We ran r²SCAN ΔSCF on HSE06 geometries on a P atom (bonded to 4 In at 2.55 to 2.56 Å; 8.2 Å into the InP from the interface) in a stack of pseudomorphic In0.5Ga0.5As/InP(001) (remark: atoms' shifts narrowly missed their lab check; one small model of the interface; the alloy is an ordered stand-in) and found that its P 2p binding energy shift relative to the average inside the InP layer is 0.00 eV.
We ran ωB97M-V/C-PCM//B3LYP-D4 on the aqueous cleavage of the Si-N bond of Si(OH)2-NH in the ring Si(OH)2NH(SiH2NH)2 (a cluster model of silicon nitride) by water (3 additional explicit water molecules, pure water, direct pathway without an adduct) (remark: this method missed its lab check; ωB97M-V's Si-N barriers are far below those from measured etch rates) and found that its Gibbs free energy barrier at 25 °C (largest rise from the reactants or any preceding minimum) is 101.7 kJ/mol and its log10 of the Eyring rate constant per bond (s⁻¹) in pure water at 25 °C is -5.0.
We ran LAK on r²SCAN geometries on an O atom (neighbours In at 2.08 Å (which has 5 O), In at 2.12 Å (5 O), In at 2.24 Å (6 O), In at 2.27 Å (6 O); 3.43 Å from the defect) at an O vacancy (charge +2; the missing O was bonded to 4 In; nearest metals In at 2.3 Å, In at 2.5 Å, In at 2.6 Å, In at 2.7 Å and Zn at 3.2 Å) in In-Zn-O in the amorphous phase (In:Zn at. ratio 5:1) (remark: such values missed their lab check; a learned potential made the glass) and found that its NQCC C_Q for ¹⁷O is 3.62 MHz and its electric field gradient asymmetry parameter is 0.78.
When Ir (space group Fm-3m) (in compression along [111], other stresses relaxed) is calculated with r²SCAN, the relative volume change at 0.8% compressive strain is -0.5 %, the relative volume change at 2% compressive strain is -1.1 %, the relative volume change at 4% compressive strain is -2.2 %, the relative volume change at 6% compressive strain is -3.0 % and the relative volume change at 8% compressive strain is -3.7 %.